[HSE06 hybrid DFT] Hf2AsP (space group R3m): theoretical energy band gap = 0.00 eV
[r2SCAN meta-GGA] MgCu2O4 (space group Imma), N substituting for O (next to 2 Cu and 2 Mg), 12.5% N (remark: doubtful: the run may have ended in a false, metastable or unconverged electronic or spin state): density of states within about 0.4 eV of the Fermi energy = 0.603 states/eV per atom, spin polarisation near the Fermi level = -11.73 %, total spin moment ms of the cell = 1.925 Bohr magnetons, highest spin moment of any atom = 0.595 Bohr magnetons
[WC] α-potassium lutetium tungstate, neutral native Lu interstitial (Lu_i), 48-site supercell, all Δμ = 0 relative to the elemental phases (remark: doubtful: it includes the strain energy of another functional's geometry): defect formation enthalpy ΔHf = 0.55 eV
[r2SCAN meta-GGA] MgVO3 (space group Cmcm), Al substituting for Mg, 1 in 6: substitutional energy = 0.65 eV
[DFT (PBEsol)] tetragonal K2TeBr4I2 (space group I4/m, No. 87), Bi dopant on a Te site (Bi_Te), 1-in-4 replacement: substitutional energy = -0.35 eV
[optB86b-vdW] hexagonal BiSnPt2 (space group P-6m2, No. 187), (11-20) surface, 8.5 Å thin film (remark: doubtful): density of states within about 0.2 eV of the Fermi energy = 0.523 states/eV per atom
[r2SCAN meta-GGA] xenotime-type scandium arsenate, (110) surface, 4.8 Å thin film: γ_surf = 0.95 J m-2
[r2SCAN meta-GGA] Mg4HfSnO8 (space group F-43m), Bi substituting for Sn, 1 in 4: lattice constant a = 8.621 angstrom, average of the 4 shortest interatomic distances from the doping site = 2.108 angstrom, atomic volume change ΔΩ/Ω0 = 1.154 %
[r2SCAN meta-GGA] tetragonal PdMnSrAs2 (space group I-4m2, No. 119): isotropic aggregate VS = 2.015 km s⁻¹, elastic Debye temperature θD = 244.6 K
[AM05] HfMoCr4 (space group F-43m), neutral Hf vacancy, 24-atom cell: density of states within about 0.4 eV of the Fermi energy = 0.875 states/eV per atom
[DFT-LDA] ZnO2 (space group Pa-3), Nb substituting for Zn, 1 in 8: total spin moment ms of the cell = 2.995 Bohr magnetons, highest spin moment of any atom = 0.559 Bohr magnetons
[MS-PBEl] CaNi2O5 (space group Pmmn), Pt substituting for Ni, 1 in 8 (remark: doubtful: it includes the strain energy of another functional's geometry): substitutional energy = 2.23 eV
[r2SCAN meta-GGA] BaSrHg4 (space group F-43m): density of states within about 0.4 eV of the Fermi energy = 0.665 states/eV per atom
[r²SCAN+SOC] orthorhombic GaZn2LaGe (space group Imm2, No. 44), (100) surface, 8.5 Å thin film: theoretical energy band gap = 0.00 eV
[HSEsol] tetragonal Mo5Nb4Ti (space group P4/mmm, No. 123), (110) surface, 4.5 Å thin film (remark: doubtful): density of states within about 0.2 eV of the Fermi energy = 1.074 states/eV per atom
[HSE06 hybrid DFT] monoclinic CaBaN4 (space group C2, No. 5): density of states within about 0.4 eV of the Fermi energy = 0.377 states/eV per atom